| Crystal | Symmetry | Theory | Remark | Result |
|---|---|---|---|---|
| tetragonal WPd6Ag | P4/mmm | r2SCAN | metallic, and in good metals electrons carry most of the heat | B/G 2.45; longitudinal wave speed cL 4.79 km/s; transverse sound velocity 2.47 km/s; mean sound speed 2.76 km/s; Debye temperature 332 K; κ_min 0.88 W/m·K |
| triclinic Hg2AsF3 | P-1 | r2SCAN+rVV10 | - | hull distance 86 meV/atom; atomisation energy per atom 2.65 eV atom⁻¹; crystal density 7.20 g cm⁻³; formation energy per atom including spin-orbit coupling -1.426 eV atom⁻¹ |
| orthorhombic ordered Rb1.5Li0.5S | Ibam | r2SCAN+rVV10 | - | average volume per atom 30.0 Å3/atom |
| rhombohedral Hf4C3S | R-3m | r2SCAN | - | elastic shear modulus 140 GPa; Young's modulus 342 GPa; Poisson's ratio 0.22; crystal density 11.8 g cm⁻³; modulus of hydrostatic compression 201 GPa; universal anisotropy factor AU 0.08 |